Task: estimate the r2SCAN+rVV10 result for Se(10-10) with a HoS(100) overlayer (remark: this method failed a lab check: work of separation).
Answer: work of separation 2.04 J m-2

Task: estimate the r2SCAN+rVV10 result for CaS(100) with a SrSnO<sub>3</sub>(010) overlayer.
Answer: work of separation 2.04 J m-2, smallest cross-interface atomic separation 2.40 Å and interfacial dipole energy -0.13 eV

Q: What does r2SCAN+rVV10 give for PbS(110) with a Gd<sub>2</sub>Ti<sub>2</sub>O<sub>7</sub>(110) overlayer?
A: The work of separation is 0.54 J m-2, the smallest cross-interface atomic separation is 2.38 Å and the interfacial dipole energy is -1.45 eV.

Q: What does r2SCAN+rVV10 give for hexagonal CdSe(10-10) with a BP(100) overlayer?
A: The work of separation is 1.52 J m-2, the smallest cross-interface atomic separation is 2.04 Å and the interfacial dipole energy is 0.80 eV.